First-principles data

formula & case & theory & remark & result \\
\hline
bare Mo(110) & tricarbonyl(cycloheptatriene)molybdenum adsorbed on a full inhibitor layer of ethanol (bound by EtOH → C2H5O* + ½ H2; 5.9 per nm²), less one molecule per cell,, 1.54 nm² cell & transition-state theory on r²SCAN+rVV10 & not checked against measurements; it binds more strongly between the inhibitors; the reference layer relaxed to a lower form; with estimated vibrations & base-10 logarithm of the rate constant for desorption of the intact molecule in s⁻¹ at 150 °C 12.0 \\
β-Si3N4(0001) covered with Cl (6.0 nm⁻²) and NH (6.0 nm⁻²) & Mo(CO)6 adsorbed, 1.50 nm² cell & transition-state theory on ωB97M-V//r²SCAN+rVV10 & not checked against measurements & base-10 logarithm of the rate constant for desorption of the intact molecule in s⁻¹ at 150 °C 12.8 \\
Si(100)-(2×1), with one H on each dimer atom & HfI4 adsorbed, 1.18 nm² cell & transition-state theory on ωB97M-V//r²SCAN+rVV10 & not checked against measurements & base-10 logarithm of the rate constant for desorption of the intact molecule in s⁻¹ at 150 °C 11.3; base-10 logarithm of the rate constant for desorption of the intact molecule in s⁻¹ at 250 °C 12.5 \\
bare Cu(111) surface & tricarbonyl(trimethylenemethane)ruthenium adsorbed on a full inhibitor layer of benzenethiol (bound by PhSH → C6H5S* + ½ H2; 5.4 per nm²), less one molecule per cell,, 1.48 nm² cell & transition-state theory on optB88-vdW//r²SCAN+rVV10 & not checked against measurements; with estimated vibrations & base-10 logarithm of the rate constant for desorption of the intact molecule in s⁻¹ at 150 °C 12.3 \\
amorphous SiO2 with 4.1 OH/nm² & tricarbonyl(2,3-dimethylbutadiene)ruthenium adsorbed on a full inhibitor layer of bis(dimethylamino)dimethylsilane (bound by SiMe2(NMe2)2 + H* → SiC4H12N* + C2H7N; 2.1 per nm²), less one molecule per cell,, 1.45 nm² cell & transition-state theory on ωB97M-V//r²SCAN+rVV10 & not checked against measurements; one patch of a glass that a learned potential made; the reference layer relaxed to a lower form; the slab has a lower form; with estimated vibrations & base-10 logarithm of the rate constant for desorption of the intact molecule in s⁻¹ at 150 °C 10.7; base-10 logarithm of the rate constant for desorption of the intact molecule in s⁻¹ at 250 °C 12.2 \\
bare Ru(0001) surface & HfCl4 adsorbed on a full inhibitor layer of ethanethiol (bound by EtSH → C2H5S* + ½ H2; 6.3 per nm²), 1.57 nm² cell & transition-state theory on r²SCAN+rVV10 & not checked against measurements; with estimated vibrations & base-10 logarithm of the rate constant for desorption of the intact molecule in s⁻¹ at 150 °C 12.9 \\
bare W(110) surface & HfCl4 adsorbed on a full inhibitor layer of bis(dimethylamino)dimethylsilane (bound by SiMe2(NMe2)2 → SiC4H12N* + C2H6N*; 1.3 per nm²), 1.48 nm² cell & transition-state theory on optB88-vdW//r²SCAN+rVV10 & not checked against measurements; it binds more strongly between the inhibitors; rates may be too high at low temperature; with estimated vibrations & base-10 logarithm of the rate constant for desorption of the intact molecule in s⁻¹ at 150 °C 11.6; base-10 logarithm of the rate constant for desorption of the intact molecule in s⁻¹ at 250 °C 12.5 \\
amorphous HfO2 with 6.7 OH per nm² & (cyclopentadienyl)tris(dimethylamido)hafnium adsorbed on a full inhibitor layer of methanesulfonic acid (bound by MeSO3H + OH* → CH3SO3* + H2O; 4.2 per nm²), 1.19 nm² cell & transition-state theory on rev-vdW-DF2//r²SCAN+rVV10 & not checked against measurements; one patch of a glass that a learned potential made; with estimated vibrations & base-10 logarithm of the rate constant for desorption of the intact molecule in s⁻¹ at 150 °C 12.4 \\
amorphous Al2O3 with 7.2 OH/nm² & MoCl5 adsorbed on a full inhibitor layer of hexafluoroacetylacetone (enol) (bound by Hhfac + OH* → C5HO2F6* + H2O; 2.7 per nm²), less one molecule per cell,, 1.11 nm² cell & transition-state theory on rev-vdW-DF2//r²SCAN+rVV10 & not checked against measurements; one patch of a glass that a learned potential made; the slab has a lower form; with estimated vibrations & base-10 logarithm of the rate constant for desorption of the intact molecule in s⁻¹ at 250 °C 12.8 \\
bare TiN(100) & bis(ethylbenzene)molybdenum adsorbed on a full inhibitor layer of butylphosphonic acid (bound by BuPO3H2 → PC4H10O3* + ½ H2; 5.6 per nm²), less one molecule per cell,, 1.78 nm² cell & transition-state theory on optB88-vdW//r²SCAN+rVV10 & not checked against measurements; its electronic state is in doubt; with estimated vibrations & base-10 logarithm of the rate constant for desorption of the intact molecule in s⁻¹ at 150 °C 10.5; base-10 logarithm of the rate constant for desorption of the intact molecule in s⁻¹ at 250 °C 12.0; base-10 logarithm of the rate constant for desorption of the intact molecule in s⁻¹ at 350 °C 13.1 \\